When Te_S in Ag2SnTeS2 (Imm2) (defect formation energy minimized over growth conditions) is calculated with r²SCAN+rVV10 with HSE06 band edges, the formation energy for EF in the middle of the band gap is 0.04 eV.
We ran CCSD(T) embedded in RPA+ on vacancy-mediated Ga diffusion on the Zn sublattice in zinc telluride (ZnTe) (q=-1) (remark: this method missed its lab check) and found that its migration energy for three-dimensional diffusion is 1.67 eV.
When a (10-11) slab of nickel (Ni) (P63/mmc) (terminated by a half-occupied layer of Ni, with Ni and Ni beneath) is calculated with DFT-r2SCAN, the outward relaxation of surface Ni atoms relative to the slab center is -0.15 Å.
When Sb on Ge's site in Ag2ZnGeSe4 (I-4) is calculated with r²SCAN with HSE06 band edges, the (+/0) thermodynamic transition level above the valence band edge is 0.81 eV, the (+/0) thermodynamic transition level below the conduction band edge is 0.45 eV, the (0/-) thermodynamic transition level above the valence band edge is 1.24 eV and the (0/-) thermodynamic transition level below the conduction band edge is 0.01 eV.
When Ag vacancy in AgIn2SbTe2 (Cmc21) is calculated with r²SCAN+rVV10 with HSE06 band edges, the (0/-) thermodynamic transition level above the valence band edge is 0.07 eV and the (0/-) thermodynamic transition level below the conduction band edge is 0.40 eV.
When Zr2PTe2 (R-3m) is calculated with r²SCAN+rVV10, the layer exfoliation energy is 23.3 meV Å⁻², the energy cost per atom of exfoliating a layer is 59 meV/atom, the density of states D(EF) of the free-standing layer is 0.32 per eV per atom, the work function of the layer is 5.17 eV and the monolayer thickness between outermost atomic centers is 6.64 Å.
We ran DFT-HSE06 on a (001) slab of BaAl2Se4 (Cccm) (terminated by a half-occupied layer of Ba, with Se beneath, from the bulk band edges) and found that its electron affinity (EA) is 0.72 eV.
We ran r²SCAN with HSE06 band edges on Ge_B in K4B10O15(OH)4 (C2/c) (8f site at (0.04, 0.34, 0.83)) and found that its (+/-) thermodynamic transition level above the valence band edge is 4.28 eV and its (+/-) thermodynamic transition level below the conduction band edge is 2.73 eV.
When the (010) surface of YZr3N4 (Cmmm) (ending in YZrN2 over Zr2N2 and, on the other side, ending in Zr2N2 over YZrN2) is calculated with DFT-r2SCAN, the mean surface excess energy per unit area is 1.47 J m⁻² and the average tensile surface stress (τ11 + τ22)/2 is 2.9 N/m.
We ran r²SCAN+rVV10 with HSE06 band edges on V_As in CuGa3As2Te2 (P-4m2) (defect formation energy minimized over growth conditions) and found that its formation energy (charge -3, Fermi level at VBM) is 4.03 eV.
We ran r²SCAN+rVV10 on a (110) slab of CsP7 (Pbcm) (terminated by 2 Cs, with P beneath) and found that its γ_surf is 0.27 J m⁻².
When Pd vacancy in PdSeO4 (C2/c) is calculated with r²SCAN with HSE06 band edges (remark: further charges may be stable), the ZPL of the conduction-band-to-defect transition (initial charge state -1) is 1.22 eV, the structural relaxation energy after a defect of charge -1 captures an electron is 0.73 eV, the average phonon energy ⟨ħω⟩ for electron trapping at a defect of charge -1 is 40 meV, the lower bound on the Huang–Rhys factor S for electron capture in charge state -1 is 18.5 and the classical barrier for nonradiative electron capture in the -1 charge state is 0.08 eV.
When a (1-11) slab of Au2SnF8 (P-1) (F-terminated, with F and AuF beneath) is calculated with r²SCAN+rVV10, the empty surface state depth below EC is 0.55 eV and the mean of the two principal surface stresses (tension positive) is 0.1 N/m.
We ran DFT-HSE06 on N on S's site in Be2SeS (I-42d) (remark: further charges may be stable) and found that its (0/-) thermodynamic transition level above the valence band edge is 0.14 eV and its (0/-) thermodynamic transition level below the conduction band edge is 3.56 eV.
When a (001) slab of AgCuZnGeTe4 (I-4) (terminated by a half-occupied layer of AgCu, with 2 Te beneath) is calculated with r²SCAN+rVV10, the mean surface excess energy per unit area is 0.59 J m⁻² and the average tensile surface stress (τ11 + τ22)/2 is 0.2 N/m.
When F on Se's site in BiRuSe (P21/c) is calculated with r²SCAN with HSE06 band edges, the (+/-) thermodynamic transition level above the valence band edge is 0.69 eV and the (+/-) thermodynamic transition level below the conduction band edge is 0.26 eV.